With DFT (r2SCAN), we obtain for BaC$_2$ [#139] (in the CaC$_2$ lattice) a mean nearest-neighbour distance of 1.682 Å and a ⟨d$_{NN}$⟩ (Ba site, 10-fold coordination) of 2.763 Å.
Calculations on RhCuAl4 [P4/mmm] (at 2.5 GPa) with DFT (r2SCAN) yield a cell parameter a of 4.214 Å, a c of 5.432 Å, a ρ$_{calc}$ of 4.724 g cm⁻³, a mean nearest-neighbour distance of 2.506 Å, a shortest Rh–neighbor distance in the first coordination shell of 2.508 Å and a distance from Rh to its farthest first-shell neighbor of 2.716 Å.
Calculations on LaYAl2O6 [R32] (-2% biaxial strain in the (10-10) plane) with DFT (PBEsol) yield a c of 12.60 Å, a ρ$_{calc}$ of 6.170 g cm⁻³, a mean nearest-neighbour distance of 1.967 Å and an out-of-plane strain ε$_⊥$ for the (10$\bar{1}$0) orientation of 1.220 %.
With PBE+D3(BJ), we obtain for V$_2$WMoS$_8$ [#187] (under biaxial strain of -1% in the (0001) plane) an out-of-plane strain ε$_⊥$ for the (0001) orientation of 0.362 %.
With PBE+D3(BJ), we obtain for GeSSe [#12] a ⟨d$_{NN}$⟩ (Ge site, 6-fold coordination) of 2.493 Å.
Calculations on InBN$_2$ [#8] with DFT (PBEsol) (remark: without LO-TO splitting) yield a top zone-centre optical mode of 1041 cm^-1.
Calculations on LiBaGaF$_6$ [#162] with DFT (PBE) yield a total-energy difference E − E(ordered P$\bar{3}$1c) of 307.3 meV/atom.
With HSE06@PBE, we obtain for In2GaAl2P5 [Cm] a calculated band gap of 2.24 eV.